DFT results

formula  case  functional  remark  result
Rh(c-CCHCHCHCH)(C2H4)2 adsorbate on the (100) facet of Rh  -  rev-vdW-DF2  this method missed its lab check; an adsorbate's ring lies on the surface, and has nearly left its metal  formation energy E_f with respect to solid rhodium and gaseous CH4 and H2 6.88 eV
NH2NH on Ir(111) in the presence of preadsorbed acac (3.1 ligands/nm²)  1.61 nm² cell, acac: acetylacetonate  optB88-vdW//rev-vdW-DF2  the same calculation in rev-vdW-DF2 missed its lab check on clean surfaces; the layer rearranges into a higher form than its reference, and a lower one may exist; the layer has a lower arrangement that the search missed; the search may have missed a lower arrangement of the layer  formation energy w.r.t. NH3(g) + H2(g) 1.10 eV
atomic N adsorbed on Ru(0001) precovered with 2.9 tmm per nm²  1.02 nm² cell, tmm: trimethylenemethane  RPBE//rev-vdW-DF2  the same calculation in rev-vdW-DF2 missed its lab check on clean surfaces  formation energy w.r.t. NH3(g) + H2(g) 0.49 eV; ΔΔE_ads vs. clean surface (positive = weaker binding) 0.43 eV